Simulation summary

At the EAM (force field) level, hexagonal Pt2AuCu in P6_3/mmc shows a G_VRH of 48.54 GPa, a Young's modulus E in the Hill approximation of 135.2 GPa, an elastic tensor component C11 of 305.9 GPa, an elastic tensor component C12 of 203.6 GPa, an elastic tensor component C13 of 155.0 GPa and an elastic tensor component C33 of 270.6 GPa. At the HISS level, the (11-20) facet of rhombohedral SrMg2Rh in R3m (film thickness 4.6 Å) shows a density of states within about 0.2 eV of the Fermi energy of 0.417 states/eV per atom. At the OFR2 level, hexagonal Y5Si3 in P6_3/mcm shows a density of states within about 0.4 eV of the Fermi energy of 0.614 states/eV per atom. According to r2SCAN meta-GGA, a neutral Ge vacancy in Cu2GeSTe2 in Cm (30-atom cell) has an average nearest-neighbor outward relaxation at the defect site of -0.002 Å and a maximum change in position of a host atom of 0.241 Å. According to BEEF-vdW, monoclinic InSbTe2 in P2_1/m has a volume of 34 Å3/atom. According to r2SCAN+rVV10, monoclinic Sr2CaPbS4 in P2/m has an enthalpy of formation of -2.1 eV per atom. At the HSE06 hybrid DFT level, orthorhombic ordered Sn0.5Si0.5O2 in Cmmm shows a calculated maximum gap around the Fermi energy of 4.153 eV and a calculated E_LUMO − E_HOMO of 4.153 eV. At the r2SCAN+D4 level, Zn-site B (site 2 of 3) in orthorhombic CdZnSSe in Pmm2 (1/6 substitution) (remark: doubtful: the moment doesn't fit the electron count, so bands are partly filled on this k-mesh) shows a total spin moment per cell of 0.512 μB and a maximum spin magnetic moment on a single atom of 0.116 μB. According to DFT (PBEsol), hexagonal Ti4GeC2Bi in P-6m2 has a volume of 14 Å3/atom. At the HSE06 hybrid DFT level, orthorhombic TiNbNi2 in Imma shows a calculated electronic band gap of 0.0 eV. At the MS2 level, Fe-site Cr (site 4 of 4) in tetragonal Fe4PtPd2Ni3 in P4mm (x_Cr = 25%) shows a density of states within about 0.4 eV of the Fermi energy of 0.810 states/eV per atom, a spin polarization ratio near the Fermi energy of -30.40 %, a total spin moment per cell of 13.18 μB and a maximum spin magnetic moment on a single atom of 3.011 μB. At the DFT (PBEsol) level, a neutral N interstitial in VW3CN3 in P3m1 (32-atom cell, from the pure elements) shows a defect formation energy of 3.5 eV. At the DFT (PBEsol) level, S-site I in cubic Ag4TeO4S in P2_13 (1/4 substitution) shows a calculated maximum gap around the Fermi energy of 0.609 eV and a calculated E_LUMO − E_HOMO of 0.000 eV. At the r2SCAN+rVV10 level, a sheet of Mo2SeS3 in Pm (1 layer) (remark: doubtful) shows a CBM depth below vacuum of 4.3 eV. According to r2SCAN meta-GGA, the (10-10) facet of trigonal Ba3MnSb2O6 in P-3m1 (film thickness 15.0 Å) (remark: doubtful: this method may have relaxed the cell to another structure than the given one) has a net magnetic moment μ of 0.4 μ_B/atom. At the DFT (PBEsol) level, the (010) facet of monoclinic Ag3Cu4 in Cm (film thickness 4.1 Å) shows a density of states within about 0.2 eV of the Fermi energy of 0.318 states/eV per atom.